Calculated properties

Calculations on polar orthorhombic (Pca21) ZrO2 with La on 6.25% of the cation sites and Ta on 6.25% of the cation sites (clamped to the polar phase's (001) plane at +2% biaxial strain, in its own lowest orientation, one quasi-random Zr28La2Ta2O64 cell) with DFT-r2SCAN (remark: not checked against measurements) yield a computed Eg (counting any defect levels) of 4.21 eV.

With HSE06 on r²SCAN+rVV10 geometries, we obtain for a perovskite cell of 8 BaZrO3 units with co-substitution of 1 Ba by La and 1 O by N (space group C2, fully optimized lattice, most stable atomic arrangement found) (remark: not checked against measurements) a computed Eg of 3.86 eV.